DFT results

Ba4Co3O10 (barium cobalt oxide) (space group Cmce) by r2SCAN → theoretical least direct gap 0.50 eV
Cd2OS (space group I-42d) by HSE06 → theoretical least direct gap 1.32 eV, theoretical band gap with spin-orbit coupling 1.32 eV, density 5.58 g/cm³, energy above competing phases 46 meV/atom